DFT results

formula & space group & case & theory & remark & result \\
\hline
Mg4Pt2Ag & R-3m & (0001) surface, 14.2 Å film & HSEsol & - & density of states within about 0.2 eV of the Fermi energy 0.305 states/eV per atom \\
MoTa₅ & Cmmm & (010) face, film thickness 20.8 Å & r2SCAN meta-GGA & - & density of states within about 0.2 eV of the Fermi energy 1.128 states/eV per atom \\
Zr₂Y₂N₃ & C2/m & (001) face, film thickness 5.5 Å & r2SCAN meta-GGA & - & density of states within about 0.2 eV of the Fermi energy 0.913 states/eV per atom \\
Mn₂ZrB₂ & I4/mmm & - & DFT-LDA & - & density of states within about 0.2 eV of the Fermi energy 0.796 states/eV per atom; spin polarization P close to the Fermi level 49.59 %; highest spin magnetic moment among all atomic sites 1.112 μB \\
GaZnPdRh & P4mm & (110) face, film thickness 6.4 Å & DFT (PBEsol) & - & density of states within about 0.2 eV of the Fermi energy 0.372 states/eV per atom \\
SrAuZn2Sn & I4mm & (100) surface, 6.7 Å film & DFT (PBEsol) & - & density of states within about 0.2 eV of the Fermi energy 0.559 states/eV per atom \\
CoCu3Al4 & P4/mmm & (110) surface, 4.1 Å film & HSE06 hybrid DFT & - & density of states within about 0.2 eV of the Fermi energy 0.228 states/eV per atom; highest spin magnetic moment among all atomic sites 1.655 μB \\
Al₄CuNi₅ & P4/mmm & - & DFT (PBEsol) & doubtful & density of states within about 0.2 eV of the Fermi energy 0.493 states/eV per atom \\